First-principles data

PBEsol+U gives CdZnO2 (P63/mmc) a cell volume per atom of 15 Å³ per atom.

DFT (PBEsol) predicts that Ca3HgZn2Te6 (P3m1) has a cell volume per atom of 36 Å³ per atom.

r²SCAN+SOC gives NaKAuAs (Ama2) a cell volume per atom of 26 Å³ per atom.

r²SCAN+D3(BJ) predicts that TiAs2O6Cl2 (P-3) has a cell volume per atom of 20 Å³ per atom.